Computed values

r²SCAN+rVV10 predicts that one Kr atom in SiO2 in the amorphous state (static structure, most stable location in one simulation box, center-to-nearest-atom distance in undisturbed glass: 3.26 Å, shortest contact: Kr···O 3.30 Å) (remark: a learned potential made the glass) has a harmonic wavenumber of the guest with the glass held still (highest mode) of 60 cm-1, a harmonic wavenumber of the guest with the glass held still (2nd highest mode) of 50 cm-1 and a harmonic wavenumber of the guest with the glass held still (3rd highest mode) of 30 cm-1. DFT-r2SCAN predicts that an O atom (bonded to 2 In and 1 Zn; to 3 In and 1 Zn without the defect; 3.04 Å from the defect) at an O vacancy holding one H (charge +1; as H on metal; the missing O was bonded to 1 In and 2 Zn; nearest metals Zn at 2.0 Å, Zn at 2.2 Å, In at 2.5 Å, Zn at 3.0 Å and In at 3.1 Å) in amorphous In-Ga-Zn-O (In:Ga:Zn = 2:1:3) (remark: not checked against measurements; a learned potential made the glass; without the cell's charged background, about 0.2 eV higher per unit of positive charge; with the core hole its sign may differ) has an initial-state O 1s binding-energy shift (relative to its element's mean in the defect-free film) of 0.31 eV and an initial-state O 1s binding-energy shift (relative to the same atom without the defect) of 0.08 eV. ωB97X-D3(BJ) gives the gas-phase protolysis Pt(CH3)3Cp + HCl → Pt(CH3)2CpCl + CH4 a Pt-C distance (reacting bond in the first reactant) of 2.05 Å, a Pt-C Mayer bond order (reacting bond in the first reactant) of 0.94, a Hirshfeld charge on the Pt in the first reactant of 0.49 e, a H-Cl distance (reacting bond in the second reactant) of 1.28 Å and a H-Cl Mayer bond order (reacting bond in the second reactant) of 0.99. HSE06 + Boltzmann transport with a constant mean free path predicts that Pd2B (Pnnm) (relaxed using the r2SCAN functional, c the shortest axis and b the longest) (remark: not checked against measurements) has a transverse orbital magnetoresistance Δρ/ρ (averaged over three axes, with field times mean free path at 100 T nm) of 0.34 %, a transverse orbital magnetoresistance Δρ/ρ (averaged over three axes, with field times mean free path at 1000 T nm) of 14 %, a longitudinal orbital magnetoresistance Δρ/ρ (averaged over three axes, with field times mean free path at 100 T nm) of 0.12 % and a longitudinal orbital magnetoresistance Δρ/ρ (averaged over three axes, with field times mean free path at 1000 T nm) of 5.7 %. detailed balance with unit sticking on optB88-vdW//rev-vdW-DF2 predicts that Si2Cl6/IrSi(011), Si-terminated, axes b < a < c (remark: the same calculation in rev-vdW-DF2 missed its lab check on binding energies) has a log10 of the desorption rate constant in s⁻¹ (200 °C) of 9.9, a log10 of the desorption rate constant in s⁻¹ (300 °C) of 11.0 and a log10 of the desorption rate constant in s⁻¹ (400 °C) of 11.8. r²SCAN + T-matrix and Boltzmann transport predicts that nitrogen-site chlorine (Cl_N) in wurtzite GaN (charge state +2, free-carrier scattering neglected, defect concentration 1 × 10²⁰ cm⁻³, directionally averaged) (remark: this method missed its lab check on dopants that give free carriers; the defect's scattering is probably a little low) has a lattice thermal conductivity at 200 K of 182 W/(m K), a lattice thermal conductivity at 400 K of 92.7 W/(m K) and a lattice thermal conductivity at 600 K of 65.8 W/(m K). DFT (LDA) predicts that SrTiO3 (perovskite) ((111) film at +3% biaxial strain, space group Cc, pseudocubic axes a ≤ b ≤ c, single domain at 0 K and fixed strain) (remark: the same calculation in r2SCAN+rVV10 missed its lab check; seems to include a switch that may be irreversible; the cell is polar, so this may be a frozen ferroelectric's response; omits the quantum motion that keeps real SrTiO3 non-polar) has a permittivity between fields of ±1 MV/cm (normal to the film) of 178, a polarization induced by 1 MV/cm (normal to the film, in the stiffer sense) of 9.81 μC/cm² and an energy density stored at 1 MV/cm (normal to the film, in the stiffer sense) of 5.24 J/cm³. PBEsol with a finer k-mesh on r²SCAN+rVV10 geometries predicts that a ferroelectric Pca2_1 Hf0.5Zr0.5O2(001) film sandwiched between Ti-terminated TiN(111) electrodes under short-circuit conditions (8 cation planes thick, ordered alloy, rock-salt TiN strained to fit the film, abrupt single-domain model, polarization counted from cubic fluorite, with Ti in place of all the outermost cations at its top interface) (remark: not checked against measurements) has an energy difference between the polarities (polarized up minus down) of -0.24 J/m². PBE0-D3(BJ) predicts that the gas-phase reaction MoOCl4 → MoOCl3 + Cl has a bond dissociation enthalpy at 298 K of 201.5 kJ/mol and a reaction entropy at 298 K and 1 bar of 160 J/(mol K). HSE06-D3(BJ)//r²SCAN+rVV10 predicts that the reaction SiH2Cl2(g) → SiH2Cl* + Cl* (dissociative adsorption) at the two atoms of one dimer (bare Si and bare Si) on otherwise Br-covered Si(001)-2×1 (2.36 nm² cell) (remark: r2SCAN+rVV10 missed its lab check on barriers) has an activation barrier (from the adsorbed state) of 0.17 eV, a transition-state energy (relative to the separated reactants) of -0.70 eV, a reverse barrier of 1.69 eV and an overall barrier (largest rise from any state to a later one) of 0.17 eV. rev-vdW-DF2//r²SCAN+rVV10 gives tetrakis(dimethylamido)zirconium adsorbed on a full inhibitor layer of acetic acid (bound by AcOH → C2H3O2* + ½ H2; 6.7 per nm²), less one molecule per cell, on pristine Cu(111) (supercell area of 1.48 nm²) (remark: not checked against measurements) a molecular adsorption energy (negative if bound) of -0.61 eV. RPBE on rescaled r²SCAN geometries gives a freestanding 0.8 nm (0001) film of MoP (P-6m2) (5 atomic layers, Mo-terminated on both sides, ordered H adlayer of 5.5 atoms/nm² on the top surface, T = 300 K, transport along [11-20]) (remark: not checked against measurements; functionals differ widely on its moments) a ballistic conductance per width of 7.41 G₀/nm, a ballistic conductance per cross-sectional area of 0.718 ×10¹⁵ S/m², a ratio to the bulk's ballistic conductance per area of 1.19, a ratio to the bulk's conductivity (at the same constant relaxation time) of 0.440 and a ratio to the clean film's ballistic conductance (along the same crystal direction) of 0.738.